| Formula | System | Functional | Remark | Result |
|---|---|---|---|---|
| a-InGaZnO4 model prepared by cooling at 270 K/ps | In atom (neighbours O at 2.04, 2.07, 2.10, 2.19 and 2.45 Å; nearest metal Zn at 2.87 Å; 6.17 Å from the defect) at an O vacancy holding one H (charge 0; as H on metal; the missing O was bonded to 2 In and 1 Zn; nearest metals In at 2.0 Å, Zn at 2.1 Å, In at 2.6 Å, Ga at 3.2 Å and Ga at 3.3 Å) | HSE06 on r2SCAN geometries | a learned potential made the glass; it may ionize in a larger cell; this form is never the stable one in HSE06 | s-like net spin within the atom's PAW radius 0.007 electrons; on-site p spin magnetisation within the PAW radius 0.002 electrons; d-orbital spin population in the atom's PAW sphere 0.000 electrons |
| amorphous 5:1:6 indium-gallium-zinc oxide | O atom (neighbours Zn at 1.96 Å (which has 4 O), Zn at 1.96 Å (4 O), Zn at 1.98 Å (3 O), In at 2.16 Å (6 O); 3.08 Å from the defect) at an O vacancy with one H 4.0 Å away (charge 0; as H on metal; the missing O was bonded to 4 Zn; the metals nearest to the vacant site are Zn at 1.7 Å, Zn at 1.9 Å, Zn at 2.0 Å, In at 2.5 Å and Zn at 3.2 Å) | HSE06 on r2SCAN geometries | a learned potential made the glass; it may ionize in a larger cell; this form is never the stable one in HSE06 | s-like net spin within the atom's PAW radius 0.005 electrons; on-site p spin magnetisation within the PAW radius 0.036 electrons |